Calculations on LaAl2B (space group No. 180) with DFT (PBE) yield a crystallographic density Dx of 4.505 g/cm^3, a mean NN distance of 2.434 Å, a unit cell dimension a of 5.611 Å, a unit-cell parameter c of 8.260 Å and a ⟨d⟩ from the Al site to its 2 NNs of 2.203 Å.
With EAM (force field), we obtain for tetrataenite (FeNi) (-3% [110] uniaxial strain) (remark: without LO-TO splitting) a highest-frequency Γ mode without LO–TO splitting of 493 cm^-1.